Calculated properties

crystal	space group	system	method	remark	result
WGeSi	I4mm, #107	(100) face, 6.5 Å thick layer	PBE	-	work function φ 4.83 eV
nickel monohydride	Fm-3m, #225	-	PBEsol	-	average DOS within approximately ±0.2 eV of the Fermi level 0.397 states/eV per atom; average electron speed at the Fermi level 4.246 10⁵ m/s
ordered Sn0.5Si0.5C	P-4m2, #115	-	PBE	-	density 5.380 g/cm3; average nearest-neighbor distance ⟨d_NN⟩ 1.997 angstrom; avg. distance from Si to its 4 NNs 1.943 angstrom; avg. distance from Sn to its 4 NNs 2.160 angstrom
ordered Cs0.5Li0.5Br	P4/nmm, #129	v(Br)^0 (6-fold site), 32-site supercell, all Δμ = 0 relative to the elemental phases	RPBE	doubtful: it includes the strain energy of another functional's geometry	E_form 4.87 eV
AlGa2As3	P3m1, #156	(11-20) face, 8.1 Å thick layer	SCAN	-	CBM depth below vacuum 4.01 eV
ordered Sb2Se1.5Te1.5	Pm, #6	isolated sheet, 1-layer slab	r2SCAN+D4	doubtful: it includes the strain energy of another functional's geometry	ΔE_f -0.14 eV/atom
TiPtSi	F-43m	-	PBE	-	lattice parameter along the a axis 5.899 angstrom; density 8.768 g/cm3; average nearest-neighbor distance ⟨d_NN⟩ 2.554 angstrom; minimum interatomic distance 2.554 angstrom
ordered Si2.5Ge0.5N4	R-3m, #166	-	PBEsol	-	density 4.465 g/cm3; average nearest-neighbor distance ⟨d_NN⟩ 1.822 angstrom; lattice parameter along the a axis 5.542 angstrom; cell parameter along the c axis 13.64 angstrom; avg. distance from Ge to its 4 NNs 1.957 angstrom; avg. distance from Si to its 4 NNs 1.849 angstrom
Hf2Si3C5	P3m1, #156	v(Hf)^0 (site 1 of 2), 30-atom simulation cell	r²SCAN	-	mean outward relaxation of the nearest neighbours around the defect -0.059 angstrom; maximum host-atom displacement 0.166 angstrom
gamma-trigermanium tetranitride	Fd-3m, #227	-	HSE06@PBE	-	theoretical energy band gap 3.35 eV
yttrium orthoniobate	P2/c, #13	(001) face, 5.3 Å thick layer	SevenNet-l3i5 (machine-learned potential)	-	surface energy σ 0.73 J/m^2
trigonal tellurium	P3_121, #152	(0001) face, 7.9 Å thick layer	PBE	-	surface energy σ 0.56 J/m^2